{"formula": "C3 Y4", "sg": "No. 220", "xc": "r2SCAN+SOC", "remark": "The undoped crystal's own electrons and holes change the coefficient by 10 μV/K or more up to 10¹⁸ per cm³ at 900 K, and the second set's often at heavier doping and lower temperature too. Those values hang on the gap, and on giving electrons and holes the same relaxation time. r2SCAN usually makes a gap too narrow. HSE06 gives these bands a gap of 1.13 eV", "carrier concentration n = p in the undoped material at 600 K [cm⁻³]": 2.2e+16, "carrier concentration n = p in the undoped material at 900 K [cm⁻³]": 6.5e+17}
{"formula": "In1 S1 Te1", "sg": "No. 14", "case": "hole carriers", "xc": "HSE06+SOC", "Seebeck coefficient (1e+18 cm⁻³ doping, 300 K) [μV/K]": 613, "Seebeck coefficient (1e+19 cm⁻³ doping, 300 K) [μV/K]": 415, "Seebeck coefficient (1e+20 cm⁻³ doping, 300 K) [μV/K]": 222, "Seebeck coefficient (1e+21 cm⁻³ doping, 300 K) [μV/K]": 53}
{"formula": "Al3 La1 O6", "sg": "No. 15", "case": "hole carriers", "xc": "r2SCAN+SOC", "Seebeck coefficient (1e+18 cm⁻³ doping, 600 K) [μV/K]": 741, "Seebeck coefficient (1e+19 cm⁻³ doping, 600 K) [μV/K]": 543, "Seebeck coefficient (1e+20 cm⁻³ doping, 600 K) [μV/K]": 346, "Seebeck coefficient (1e+21 cm⁻³ doping, 600 K) [μV/K]": 156}
{"formula": "Au2 Eu1 Ge2", "sg": "No. 139", "xc": "PBEsol", "electronic mean free path λ at T = 300 K weighted by contribution to the current [nm]": 6.3, "absolute spin polarisation of the current [%]": 0.0}